Calculations on LiTi3O6 (space group Cm) with MS-B86bl (remark: doubtful: it includes the strain energy of another functional's geometry) yield an E_form of -2.82 eV per atom.

With GGA-PBEsol, we obtain for ZnHg2Te3 (space group Cmc21) an E_form of -0.22 eV per atom.

With GGA-PBEsol, we obtain for In4Sn4Bi3Sb (space group P-43m) an E_form of 0.10 eV per atom.

With MACE-MPA-0 (machine-learned potential), we obtain for Zn2Sn2SiO8 (space group C2/m) an E_form of -1.81 eV per atom.

With GGA-PBEsol, we obtain for ZnTiGa2 (space group P4/mmm) an E_form of -0.43 eV per atom.

With r²SCAN, we obtain for Au2AlInO4 (space group R-3m) an E_form of -1.53 eV per atom.

With rVV10, we obtain for C2H4N2NiO4 (space group P21/c) (remark: not the ground state) an E_form of -0.77 eV per atom.

With r²SCAN, we obtain for CrRu8 (space group I4/mmm) an E_form of 0.16 eV per atom.

With HSE, we obtain for Ni2CuSn (space group Fm-3m) an E_form of -0.18 eV per atom.

Calculations on CrGaSe3 (space group P21/m) (magnetic ordering: ferromagnetic) with HSE (remark: doubtful: it includes the strain energy of another functional's geometry) yield an E_form of -0.75 eV per atom.

Calculations on BiSb3As4Te4 (space group Cm) with rev-vdW-DF2 yield an E_form of 0.02 eV per atom.

Calculations on In4Al2P3As3 (space group P3m1) with PET-OMAD-S (machine-learned potential) yield an E_form of -0.28 eV per atom.

With SevenNet-l3i5 (machine-learned potential), we obtain for La5AgS8 (space group I-4) an E_form of -1.96 eV per atom.

With HSE, we obtain for MgLu2S3 (space group P-3m1) an E_form of -1.84 eV per atom.

With GGA-PBEsol, we obtain for InNiF3 (space group Pm-3m) an E_form of -1.61 eV per atom.

Calculations on Li4HF3 (space group Pm-3m) with LDA yield an E_form of -2.46 eV per atom.

Calculations on Na5BiO5 (space group C2/m) with MACE-MPA-0 (machine-learned potential) yield an E_form of -1.49 eV per atom.

With PET-OMAD-S (machine-learned potential), we obtain for ZrScC4 (space group P6/mmm) (remark: doubtful: it relaxed to a cell whose proportions differ from the given one's by over 8%) an E_form of 0.34 eV per atom.

Calculations on PtCoCu2Al6 (space group P3m1) with r²SCAN yield an E_form of -0.53 eV per atom.

With vdW-DF-C09, we obtain for murdochite-type Mg6MnO8 (remark: doubtful: it includes the strain energy of another functional's geometry) an E_form of -2.81 eV per atom.

With r²SCAN, we obtain for Ba3NbFe2S9 (space group P-3m1) an E_form of -1.36 eV per atom.

With r²SCAN, we obtain for NiOBr (space group Pmmn) (remark: doubtful: it includes the strain energy of another functional's geometry) an E_form of -0.80 eV per atom.

With r²SCAN, we obtain for Sr4CuAuSb2 (space group P4/mmm) an E_form of -0.85 eV per atom.

Calculations on Na2ScH5 (space group P4/mmm) with r²SCAN yield an E_form of -0.20 eV per atom.